| Compound | Symmetry | System | Theory | Remark | Result |
|---|---|---|---|---|---|
| an isolated pair of neutral Ag and W atoms | - | lowest electronic state found, relative to the separate atoms | scalar-relativistic ωB97M-V | not checked against measurements | pair interaction energy at an interatomic distance of 0.9 Å 408.5 eV; pair interaction energy at an interatomic distance of 1 Å 249.8 eV |
| O-deficient orthorhombic Pca2_1 HfO₂ with uncompensated vacancies on 3.12% of the O sites | - | stress-free, Hf32O62 cell, uniform polarization reversal with the polar and spacer layers swapping roles | DFT-LDA | not checked against measurements | energy difference between the reversed and initial states at fixed dopant positions 11.9 meV per formula unit; ½ΔP on switching, c-axis component 57.9 μC/cm2 |
| sapphire (Al₂O₃) | - | substitutional Fe on the Al site, charge +2, spin 3/2, about C3 symmetry, nucleus: O with 4 Al at 1.84 to 2.00 Å, 3.51 Å from the atom with the most spin, mean of 3 alike | HSE | - | smallest-magnitude principal value of the ¹⁷O hyperfine tensor -0.17 MHz; ¹⁷O A-tensor eigenvalue of intermediate magnitude -0.23 MHz; ¹⁷O A-tensor eigenvalue of largest magnitude -1.73 MHz; core-polarization contribution to the ¹⁷O isotropic hyperfine coupling constant 0.27 MHz |
| chlorine substituting for a single silicon atom 3.1 Å beneath the nickel-terminated (100) surface of delta-Ni₂Si | - | axes b < a < c | BEEF-vdW on rescaled rev-vdW-DF2 geometries | the same calculation in rev-vdW-DF2 missed its lab check on pure metals; the clean slab may be magnetic | substitution energy of Cl for Si (Cl referenced to gas-phase HCl minus ½ H₂, Si to solid Si) 4.39 eV |
| Gd-Ta co-doped m-ZrO₂ (P21/c), 12.5 cat% Gd and 12.5 cat% Ta | - | stress-free, one quasi-random Zr24Gd4Ta4O64 cell | r2SCAN+rVV10 | - | mean Born dynamical charge of Gd 4.01 e; mean Born dynamical charge of Zr 5.32 e; mean Born dynamical charge of Ta 6.33 e; mean Born dynamical charge of O -2.64 e |
| interstitial O in a stack of monoclinic HfO2(010) between W(110) electrodes with 5.6 more O per nm² | - | 1.5 Å from the electrode's outer plane at interface 1, 9.4×10¹³ per cm² | GGA-PBEsol | one site in one model; only its sign was checked against measurements | ΔSBH for electrons (positive = increase in effective work function) 0.02 eV |
| amorphous In-Ga-Zn oxide (In:Ga:Zn = 2:1:1) | - | O atom (bonded to 2 In and 1 Ga; 3.14 Å from the defect) at interstitial H (charge -1; as a hydroxyl; nearest metals Ga at 2.4 Å, In at 2.5 Å, In at 2.6 Å, Zn at 2.7 Å and In at 3.0 Å) | HSE06 on r2SCAN geometries | such values missed their lab check; a learned potential made the glass; it may ionize in a larger cell; metals trap two of the electrons, and in HSE06 such forms are almost never as stable as charge +1 | ¹⁷O quadrupole coupling C_Q (eQV_zz/h) 5.40 MHz |
| PH₃ on the bare tungsten (110) surface | - | coverage 0.88 per nm², intact | vdW-DF2 | at best metastable, as a reacted form is lower in r2SCAN+rVV10 | min. d(P–W), adsorbate P to surface W 2.56 Å |
| near-interface oxygen vacancy in a-SiO₂/a-InGaZnO₄, structural model 2 | - | 5.4 Å into the amorphous SiO2 from interface 1, total charge 0, reaction: Si-Si + H2S → Si-SH + H-Si | r2SCAN+rVV10 | one path at one site in one model; an end point may not be fully relaxed; the path dips below its start; not checked against measurements | energy of reaction (final minus initial state) 0.40 eV |
| an extra Ti atom in amorphous Ta50N32O18 | - | relaxed from the largest voids, mean over sites | RPBE on r2SCAN geometries | the same calculation in r2SCAN missed its lab check; a learned potential made the glass; single hops understate the barrier to diffusion | Em of the easiest single hop 1.15 eV; saddle-point solution energy of the lowest-barrier hop vs. bulk Ti 0.37 eV |
| single gas-phase pair of neutral Mo and Te atoms | - | lowest electronic state found, spin-unrestricted | scalar-relativistic CCSD(T) | unlike r2SCAN's | net number of unpaired spins at a separation of 1 Å 0.00; net number of unpaired spins at a separation of 1.1 Å 0.00; net number of unpaired spins at a separation of 1.5 Å 2; net number of unpaired spins at a separation of 1.6 Å 2; net number of unpaired spins at a separation of 1.8 Å 2; net number of unpaired spins at a separation of 2 Å 2 |
| hcp Hf (112̄3)[11̄00] symmetric tilt grain boundary | - | - | r²SCAN | not checked against measurements; the boundary is a wide layer | reversible work of separation into plain, relaxed crystal faces 3.45 J/m² |
| an isolated pair of neutral Be and S atoms | - | lowest electronic state found, relative to the separate atoms | scalar-relativistic Hartree-Fock | not checked against measurements | pair interaction energy at an interatomic distance of 0.3 Å 735.6 eV; pair interaction energy at an interatomic distance of 0.35 Å 519.5 eV; pair interaction energy at an interatomic distance of 0.4 Å 372.9 eV; pair interaction energy at an interatomic distance of 0.45 Å 272.5 eV; pair interaction energy at an interatomic distance of 0.5 Å 202.9 eV; pair interaction energy at an interatomic distance of 0.6 Å 119.5 eV |
| amorphous phase of In-Ga-Zn-O with 1:2:1 cation stoichiometry | - | Ga atom (bonded to 4 O; to 5 O without the defect; 3.72 Å from the defect) at interstitial H (charge +1; as a hydroxyl; nearest metals Zn at 2.5 Å, Zn at 2.5 Å, Zn at 2.5 Å, Ga at 3.2 Å and Ga at 3.2 Å) | HSE06 on r2SCAN geometries | such values missed their lab check; a learned potential made the glass | C_Q (e²qQ/h) of ⁷¹Ga 26.5 MHz |
| wurtzite GaN | P6₃mc | Fe at an interstitial site, with the pure elements as reservoirs | rev-vdW-DF2 with HSE06 band edges | a lower state may be missing; not checked against measurements | formation energy with the Fermi level at midgap 5.02 eV; most stable charge state with the Fermi level at midgap 2 e |
| amorphous SiO₂ with 4.1 OH/nm² | - | reaction [CH3O3S]* + MoO2Cl2 → Cl* + [CH3O3S]MoO2Cl at a full inhibitor layer of methanesulfonic acid (bound by MeSO3H + OH* → CH3SO3* + H2O; 3.4 per nm²), 1.45 nm² cell, gas at 10 Pa | transition-state theory on r2SCAN+rVV10 | not checked against measurements; an unconfirmed saddle; one patch of a glass that a learned potential made; the slab has a lower form; with estimated vibrations | Arrhenius activation energy Ea with the adsorbed state as initial state, T = 400 °C 1.58 eV; log10 of the prefactor of the reaction from the adsorbed state in s⁻¹ at 400 °C 12.4; log10 of the forward rate constant from the adsorbed state (s⁻¹) at 400 °C 0.5; log10(k_−1/s⁻¹) for the reverse step at 400 °C 5.5; log10 of the probability of reaction per gas-surface collision at 400 °C -12.2 |
| m-HfO₂ | - | H–F complex (Hᵢ–Fᵢ), charge -1, spin 1/2, about C1 symmetry | HSE | this charge is never the stable one | total fluorine spin population 0.00 electrons; total hydrogen spin population 0.01 electrons; total hafnium spin population 0.65 electrons; total oxygen spin population 0.33 electrons |
| Sn-doped monoclinic ZrO₂ (P21/c) with 3.12% of cation sites doped and uncompensated O vacancies on 1.56% of O sites | - | stress-free, one quasi-random Zr31SnO63 cell | r2SCAN+rVV10 | not checked against measurements | shortest lattice parameter of the pseudocubic cell 5.111 Å; intermediate pseudo-cubic cell parameter 5.242 Å; largest pseudocubic lattice parameter 5.281 Å |
| amorphous In-Zn oxide (In:Zn = 1:1) | - | Zn atom (bonded to 3 O; to 4 O without the defect; 3.63 Å from the defect) at an O vacancy holding one H (charge -1; as H on metal; the missing O was bonded to 2 In and 1 Zn; nearest metals In at 1.9 Å, Zn at 2.1 Å, In at 2.2 Å, In at 3.2 Å and Zn at 3.6 Å) | r²SCAN | such values missed their lab check; a learned potential made the glass; the structure isn't a minimum in HSE06; it may ionize in a larger cell; metals trap two of the electrons, and in HSE06 such forms are almost never as stable as charge +1 | ⁶⁷Zn quadrupolar coupling constant C_Q -24.0 MHz; asymmetry parameter η of the electric field gradient tensor 0.88 |
| reaction Mo((CH3)3CN)2(N(CH3)2)2* → Mo((CH3)3CN)2(CH3NCH2)(N(CH3)2)* + H* on Si-terminated tetragonal MoSi2(112) | - | - | harmonic transition-state theory on r2SCAN+rVV10//rev-vdW-DF2 | the same calculation in rev-vdW-DF2 missed its lab check on barriers; the surface itself rearranges; the barrier may be far too high, as the path may not begin at the reactant's lowest pose | decadic logarithm of the forward rate coefficient in s⁻¹ at 200 °C -3.3; decadic logarithm of the forward rate coefficient in s⁻¹ at 300 °C -0.8; decadic logarithm of the forward rate coefficient in s⁻¹ at 400 °C 1.0; common logarithm of the rate constant of the back reaction in s⁻¹ per site, at 300 °C and unit coverages -1.9; log10 of the reaction probability per gas-surface collision at 300 °C 0.0 |
| N_O in amorphous In-Ga-Zn-O (In:Ga:Zn = 5:1:6) | - | at an O site originally bonded to Ga at 1.84 Å, In at 2.06 Å, In at 2.16 Å | HSE | a learned potential made the glass; not checked against measurements, and a related check on crystals missed; the RPA puts such levels lower in energy; one site in one model | charge-state transition level (+/-) under the CBM 0.90 eV |
| gas-phase reaction cyclo[C(CH3)(SiCl3)CHCHCHCH] → cyclo[C(CH2)CHCHCHCH] + SiHCl3 | - | - | ωB97M(2)//PBE0-D3(BJ) | not checked against measurements | reaction enthalpy at 298 K 138.4 kJ/mol |
| a-InGaZnO₄ | - | O atom (bonded to 2 Ga and 1 Zn; 3.04 Å from the defect) at interstitial H (charge -1; as H on metal; nearest metals Zn at 1.7 Å, Zn at 1.7 Å, In at 2.6 Å, Ga at 3.3 Å and Zn at 3.3 Å) | r²SCAN | not checked against measurements; a learned potential made the glass; usually not the lowest form at this charge; without the cell's charged background, about 0.2 eV higher per unit of positive charge; with the core hole its sign may differ | O 1s binding energy shift in the initial-state approximation, relative to the O mean in the pristine film 0.13 eV; initial-state contribution to the O 1s binding energy shift, referenced to the same atom with no defect present 0.04 eV |
| antipolar orthorhombic (Pbca) Hf0.5Zr0.5O2 with Y on 3.12% of the cation sites and Ta on 3.12% of the cation sites | - | stress-free, one quasi-random Hf15Zr15YTaO64 cell | HSE06 on r2SCAN+rVV10 geometries | not checked against measurements | calculated bandgap energy (counting any defect levels) 5.37 eV |